First-principles data

crystal & symmetry & case & method & result \\
\hline
WMoTe4 & - & two-dimensional (2D) nanosheet & PBE+U & mean 2D Young's modulus 78.65 N/m \\
Pt3Zn3AlSn & Amm2 & - & MACE-MPA-0 (machine-learned potential) & average volume per atom 15.8 Å³/atom \\